Calculated properties

Mg4ZrRh5 (P4/mmm) | r2SCAN | maximum ρλ over the transport axes 13.5 ×10⁻¹⁶ Ω m²
Ca3Au4Ga7 (C2/m) | r2SCAN | Au 5d electron count per atom (filled states) 9.6 | barycentre of the filled part of the Au 5d band referenced to the Fermi energy -5.32 eV | Ga 4s electron count per atom (filled states) 1.3 | barycentre of the filled part of the Ga 4s band referenced to the Fermi energy -6.37 eV | Ga 4p electron count per atom (filled states) 2.4 | barycentre of the filled part of the Ga 4p band referenced to the Fermi energy -3.35 eV
Sr3Ni2Ir7 (R-3m) | r2SCAN | volume per atom 17.6 Å³ per atom
TiMnGa (P63/mmc) | r2SCAN | μ_0M_s 0.54 T | spin polarisation at the Fermi level 5 %
Co5FeO12 (C2/m) | r2SCAN+U+rVV10 | intralayer electron effective mass 1.9 mₑ | conduction-band density-of-states effective mass 2.6 mₑ | effective density of states in the conduction band at 300 K 1e+20 cm^-3 | energy separation to the next conduction band of the same spin 0.13 eV | energy distance to the bottom of the conduction band of opposite spin 0.34 eV | hole effective mass 3.1 mₑ
scandium sesquitelluride (Fddd) | r2SCAN+rVV10 | elastic stiffness constant C44 24.6 GPa | elastic stiffness constant C55 31.3 GPa | elastic stiffness constant C66 25.4 GPa
Sr3MnHf2O9 (P-3m1) | r2SCAN+U | conduction-band effective mass 2.60 mₑ
Pd3Cu2Ag3 (Immm) | r2SCAN | NN Pd–Cu separation 2.59 Å | NN Cu–Ag separation 2.64 Å | NN Pd–Ag separation 2.81 Å
BaVNiP2 (I-4m2) | r2SCAN | shear modulus G 44.7 GPa | Young's modulus E 113 GPa | negative ratio of transverse to axial strain 0.26 | mass per unit volume 5.27 g/cm³ | bulk modulus B 77.6 GPa | universal anisotropy index A^U 0.30
KAgBeBr4 (P21/m) | r2SCAN+rVV10 | E_above_hull 21 meV atom⁻¹ | cohesive energy Ec 3.17 eV per atom | mass per unit volume 4.19 g/cm³
Ba3Pt8Cu (R3m) | r2SCAN | reflectance at 450 nm 46 % | reflectance at 550 nm 54 % | reflectance at 633 nm 57 % | reflectance at 650 nm 57 %
Ca2LaNi4Al2 (C2/m) | r2SCAN | La 5d electron count per atom (filled states) 2.3 | barycentre of the filled part of the La 5d band referenced to the Fermi energy -2.41 eV | La 4f electron count per atom (filled states) 0.2 | barycentre of the filled part of the La 4f band referenced to the Fermi energy -1.69 eV | Ni 3d electron count per atom (filled states) 9.0 | barycentre of the filled part of the Ni 3d band referenced to the Fermi energy -1.76 eV
TeOF2 (Pca21) | HSE06 | computed minimum direct band gap 4.69 eV | computed Eg (with SOC) 4.60 eV | computed spin-orbit-corrected direct band-gap energy 4.60 eV
Ca2NiPdZn (Imm2) | r2SCAN | volume per atom 20.1 Å³ per atom
NbSiO4 (I41/amd) | r2SCAN | Curie–Weiss temperature -71 K
Sr2Pt6SiAs (R-3m) | r2SCAN | formation enthalpy -0.81 eV per atom
Ca3Mn2N4 (Pnna) | HSE06 | computed minimum direct band gap 1.36 eV
SrRhGa6 (P4/mmm) | r2SCAN | reflectance at 450 nm 53 % | reflectance at 550 nm 58 % | reflectance at 633 nm 63 % | reflectance at 650 nm 63 %
Ca4GeP (P4/mmm) | r2SCAN | shear modulus G 27.6 GPa | Young's modulus E 68.2 GPa | negative ratio of transverse to axial strain 0.24 | mass per unit volume 2.57 g/cm³ | bulk modulus B 43.2 GPa | universal anisotropy index A^U 0.70
FrLiCu2Cl4 (I222) | r2SCAN+rVV10 | average Fr Bader charge 0.88 e | average Li Bader charge 0.90 e | average Cu Bader charge 0.53 e | average Cl Bader charge -0.71 e
In2UBr4F2 (C2/m) | r2SCAN+rVV10 shifted to the HSE06 gap | static index of refraction (electronic only) 1.98 | ε_inf 3.92 | real part of the complex refractive index at 589 nm 2.03 | long-wavelength birefringence 0.142 | birefringence value (Δn) at λ = 589 nm 0.159 | Abbe coefficient 25
Ca4MgPd5 (P4/mmm) | r2SCAN | Fermi-level DOS projected onto Ca 3d orbitals (per eV per Ca atom) 0.27 | Fermi-level DOS projected onto Pd 4d orbitals (per eV per Pd atom) 0.15
Co2VO3(PO4) (Cm) | r2SCAN+U | average spin moment per Co atom including induced moments 3 μ_B
LaGeSb (Cmcm) | r2SCAN+rVV10 | real relative permittivity (n² − k²) at 633 nm 3.0 | ε″(633 nm) 13